Pb3Si5C4 (P3m1) | PBE | heat of formation 0.76 eV atom⁻¹